Simulation summary

When Cs3Na5Te8 (space group Cm) is calculated with GGA-PBEsol, the average distance d<sub>avg</sub> from Na to the 11 nearest atoms is 3.705 Å and the average distance d<sub>avg</sub> from Cs to the 11 nearest atoms is 3.919 Å.